| crystal | symmetry | system | method | remark | result |
|---|---|---|---|---|---|
| iron-doped 2H-WSe2 (P63/mmc) at a doping level of 6.7×10²⁰ atoms/cm³ (4.17% W-site substitution) | - | layered bulk, periodic neutral impurities, cell held at the host r2SCAN+rVV10 lattice, point group -6m2 at the dopant, SOC neglected | TASK on r²SCAN+rVV10 geometries | not checked against measurements; another form is close in energy, and other methods may prefer it; the valence band edge is ill-defined | theoretical centre of gravity of the majority-spin impurity band in the band gap above the top of the valence band 0.71 eV; theoretical lower edge of the spin-up (majority) impurity band in the bandgap relative to EV 0.57 eV; theoretical highest energy of the dopant-induced gap band in the majority spin channel with respect to the VBM 0.93 eV; occupancy of the majority-spin in-gap impurity band 0.0 %; Fe-projected weight of the in-gap impurity band (majority spin) 4 %; contribution from the neighbours of Fe to the impurity band in the band gap (majority spin) 13 % |
| 3C-SiC | F-43m | B on C's site next to B on Si's site, 3C polytype, charge +1, spin 1/2, about Cs symmetry | PBEsol on HSE06 geometries | probably depends on the cell's size | total net spin on boron atoms 0.19 electrons; total net spin on carbon atoms 0.64 electrons; total net spin on silicon atoms 0.16 electrons |
| beryllium telluride (100) surface | #216 | slab thickness 19.8 Å, stepped termination, in-plane cell 5.66 Å × 5.66 Å | r2SCAN meta-GGA | the clean faces are a reconstruction, which may need heat to form; may depend on the slab's thickness; may be a surface state | energy to raise an electron from the highest filled state to the vacuum level 5.37 eV |
| bixbyite indium oxide | - | Zr–Zn defect pair (ZrIn–ZnIn), global-minimum configuration found for each charge state | HSE06 hybrid DFT | the supercell may bias an open shell's anisotropy; not checked against measurements | P_min (q = +1, EF at VBM), lowest principal value of the elastic dipole tensor Pij (P > 0 for expansion) -4.9 eV; intermediate principal value of the elastic dipole tensor (positive = expansive) for charge state +1, Fermi level at the VBM -3.3 eV; largest principal elastic dipole component, q = +1, Fermi level referenced to and set at the VBM (positive sign for lattice dilation) -1.6 eV |
| titanium nitride | #225 | freestanding 1.58-nm-diameter nanowire oriented along the [110] direction, 62 atoms/cell, cell formula Ti31N31 | r2SCAN meta-GGA | this method missed its lab check on elements' work functions; magnetic here, unlike the bulk, perhaps spuriously | Φ 4.08 eV |
| MoN | Pnma | Fe on Mo's site | r2SCAN meta-GGA | - | QTAIM atomic charge q(Fe) 1.12 e; local magnetic moment on Fe 3.08 Bohr magnetons; relaxation volume -1.6 Å³; closest Fe-N contact 2.11 Å; closest Fe-Mo contact 2.63 Å |
| uncoated NiAl(110) substrate | - | ordered monolayer of the alcohol C12H26O (R-OH → RO* + ½ H2, R = dodecyl), Γ = 4.33 molecules nm⁻², 1/cell | BEEF-vdW on rev-vdW-DF2 geometries | not checked against measurements | grafting energy per molecule from the vapour onto the ungrafted surface (favourable when negative) -1.52 eV; substrate work function before coating 4.90 eV |
| wurtzite aluminum nitride | - | Mg–Be defect pair (MgAl–BeAl), charge -1, spin 1/2, about Cs symmetry, nucleus: N with 1 Be at 1.83 Å, 2 Al at 1.90 Å and 1 Mg at 2.20 Å, with the most spin | PBEsol on HSE06 geometries | - | isotropic hyperfine parameter A_iso of ¹⁴N 13.1 MHz; ¹⁴N dipolar HFCC A_dip (A∥ = A_iso + 2A_dip) 22.9 MHz; ¹⁴N nuclear quadrupole coupling constant 3.81 MHz; ∫(ρ↑ − ρ↓) dV over the atom's Voronoi cell 0.494 electrons |
| MeOH adsorbed on Pt(111), with a quarter layer of O in fcc hollows (2×2) | - | molecular adsorbate, areal density 0.94 nm⁻² | RPBE | not checked against measurements | ΔE_ads (negative means binding) -0.08 eV |
| W on Si's site near the interface of SiO2 on Si(001) (model 3) | - | 1.4 Å into the amorphous SiO2 from interface 2, at a site bonded to 4 O | r2SCAN meta-GGA | one site in one model; shallow levels aren't counted | most stable charge state over the full Si bandgap 0.00 e |
| amorphous In-Zn oxide (In:Zn = 1:5) | - | O atom (bonded to 2 In and 2 Zn; 3.11 Å from the defect) at an O vacancy with one H 2.6 Å away (charge +1; as H on metal; the missing O was bonded to 1 In and 3 Zn; the metals nearest to the vacant site are Zn at 2.4 Å, Zn at 2.6 Å, Zn at 2.7 Å, In at 2.9 Å and Zn at 3.1 Å) | LAK on r²SCAN geometries | such values missed their lab check; a learned potential made the glass; includes a lasting rearrangement of the glass | C_Q(¹⁷O) 2.22 MHz |
| reaction CoCp(CO)2(g) + 2 SiH3N(CH3)2(g) → CoSi2(s) + CpH(g) + 2 HN(CH3)2(g) + 2 CO(g) + 3/2 H2(g) | - | - | RPBE//rev-vdW-DF2 | this method missed its lab check, putting depositions too far uphill | reaction energy (electronic) 0.35 eV; reaction Gibbs energy at 200 °C with all gaseous species at partial pressures of 1 bar -1.73 eV; reaction Gibbs energy at 300 °C with all gaseous species at partial pressures of 1 bar -2.16 eV; reaction Gibbs energy at 400 °C with all gaseous species at partial pressures of 1 bar -2.58 eV |